Simulation summary

r²SCAN+rVV10 gives the reaction Zn-O + NH3 → Zn-NH2 + H-O of one molecule with one Zn-O bond in non-crystalline ZnSnO$_{3}$ (at one 1.96 Å bond picked for a low product, with the attacked Zn bonded to 4 O, and the leaving O to 3 Zn and 1 Sn at angles of 98°, 109° and 148° to the bond, in the product) (remark: a learned potential made the glass; other bonds change too; the attacked bond doesn't fully break) an interatomic distance from the attacked Zn center to the leaving-group O of 2.05 Å, an internuclear distance r between the attacked zinc and the nitrogen of the attacking molecule of 2.00 Å, a distance between the attacking molecule's nitrogen and the transferring hydrogen of 3.12 Å and an O(leaving)–H(transferred) distance of 0.98 Å.